Simulation summary

MnGeO2 (C2/c, no. 15) | r2SCAN+U | volume: 13 Å³ per atom
K2MgAs2 (P-421m, no. 113) | HSEsol | volume: 27 Å³ per atom
LiNiFe2O4 (P1) | r2SCAN+U | volume: 9 Å³ per atom
CsCoO2 (P21) | r2SCAN+U | volume: 18 Å³ per atom